Calculated properties

| crystal | space group | case | method | result |
|---|---|---|---|---|
| GeC5Si2 | Cm | -1% axial strain in the [100] direction | r²SCAN | energy relative to the unstrained cell 1.838 meV/atom; uniaxial stress, positive in tension -6.180 GPa |
| Zn2HgCdS4 | P3m1 | biaxial ε∥ = +3%, (0001) plane | r²SCAN | electron effective mass 0.14 electron masses |